| compound | symmetry | case | theory | remark | result | experiment |
|---|---|---|---|---|---|---|
| HfPt2Cu | I4/mmm, no. 139 | (100)-oriented surface, 5.9 Å slab | r2SCAN meta-GGA | - | average nearest-neighbor distance ⟨dNN⟩ 2.732 Å; slab thickness d between the centres of the outermost atoms 4.079 Å; minimum nearest-neighbour distance 2.677 Å | - |
| Ti3Al | P6_3/mmc, no. 194 | Cu_Al, 1 out of 12 | AM05 | doubtful: it includes the strain energy of another functional's geometry | substitutional energy 1.46 eV | - |
| high-pressure UO3 | - | (100)-oriented surface, 5.2 Å slab | r2SCAN meta-GGA | - | electron affinity (EA) 5.70 eV | - |
| La3InO3 | C2/m, no. 12 | C_i[0], 28-atom supercell | vdW-DF | doubtful | near-Fermi-level density of states (DOS, window half-width ≈ 0.4 eV) 0.285 states/eV per atom | - |
| Hf4Zr3C2N5 | I4mm, no. 107 | O_C (next to 6 Hf), x_O = 25% | DFT (PBEsol) | - | near-Fermi-level density of states (DOS, window half-width ≈ 0.4 eV) 0.293 states/eV per atom | - |
| CdAs2 | I4_122, no. 98 | Bi_As, 1 out of 16 | HSE06 hybrid DFT | - | calculated width of the largest electronic gap close to EF 0.798 eV; calculated E_LUMO − E_HOMO 0.798 eV | undoped CdAs2 (I4122): band gap = 1.0 eV (298 K) |
| TiTa4NbC6 | Pmm2, no. 25 | Mn_Nb, 1 out of 4 | r2SCAN meta-GGA | - | near-Fermi-level density of states (DOS, window half-width ≈ 0.4 eV) 0.324 states/eV per atom; spin polarization P close to the Fermi level 6.19 %; total magnetization of the cell 3.804 μB; largest local magnetic moment (spin contribution) 3.443 μB | - |
| SrLa2 | P-3m1, no. 164 | (10-10)-oriented surface, 16.4 Å slab | HSE06 hybrid DFT | - | near-Fermi-level density of states (DOS, window half-width ≈ 0.2 eV) 1.113 states/eV per atom | - |
| Hf4Ti3C2N5 | R3m, no. 160 | P_N (site 2 of 5), x_P = 6.67% | r2SCAN meta-GGA | - | unit cell dimension a 3.180 Å; c-axis lattice parameter 54.03 Å; average distance from the dopant site to its 6 nearest neighbors 2.439 Å; relative variation of the volume per atom 2.582 % | - |
| Si | Ia-3 | (110) surface, 9.3 Å film, hydrogen-capped | DFT-LDA | - | electron affinity (EA) 4.21 eV | - |
| Rh2Al5 | P6_3/mmc, no. 194 | Si_Al (next to 8 Al and 4 Rh), 1 out of 20 | HSE06 hybrid DFT | doubtful: it includes the strain energy of another functional's geometry | substitutional energy 0.90 eV | - |
| Mg8In3 | C2/m | (100) surface, 14.4 Å film | DFT-LDA | - | work function 3.80 eV | - |
| Ba2Ir3AgSn4 | P-4m2, no. 115 | - | r2SCAN meta-GGA | - | unit cell dimension a 4.754 Å; c-axis lattice parameter 10.66 Å | - |
| Ga2Al3BAs6 | Pm, no. 6 | - | DFT-LDA | - | calculated width of the largest electronic gap close to EF 0.491 eV; calculated E_LUMO − E_HOMO 0.491 eV | - |
| LaIr2In2 | I4/mmm | (100) surface, 6.4 Å film | BEEF-vdW | - | calculated bandgap energy 0.00 eV | - |
| BaIrGe | P2_13, no. 198 | Ca_Ba, 1 out of 8 | optPBE-vdW | - | substitutional energy 0.24 eV | - |